low-density a-InGaZnO4 model with ρ = 5.24 g·cm⁻³, Zn atom (bonded to 4 O at 1.88 to 2.17 Å), quenched sample no. 5, free of defects by LAK on r2SCAN geometries (remark: such values missed their lab check; a learned potential made the glass) → nuclear quadrupole coupling constant C_Q of ⁶⁷Zn -31.0 MHz